First-principles data

Formula & Space group & Method & G-modulus [GPa] & E-modulus [GPa] \\
\hline
Pd8Zn & I4/mmm & DFT (r2SCAN) & 51 & 139 \\
PbFCl-type EuOCl & P4/nmm & DFT (PBE) & 28 & 72 \\
lanthanum oxyselenide (La2O2Se) & P-3m1 & DFT (r2SCAN) & 50 & 129 \\
TiFeOsGe & F-43m & DFT (r2SCAN) & 128 & 329 \\
OsBeSi & P4/nmm & DFT (r2SCAN) & 172 & 415 \\
orthorhombic sodium perchlorate & Cmcm & DFT (PBE) & 9.4 & 24 \\
ZrNb2Ni2B4 & Immm & DFT (r2SCAN) & 169 & 413 \\
HoHfTa3C5 & Cm & DFT (PBE) & 189.5 & 458 \\
Li2AgNbO4 & Cmcm & DFT (r2SCAN) & 19 & 52 \\
BaIr2As2 & P3221 & r2SCAN+rVV10 & 40 & 109 \\
Lu2HfO5 & C2/c & DFT (r2SCAN) & 70 & 184 \\
ScNiAl & P-62m & DFT (r2SCAN) & 40 & 108 \\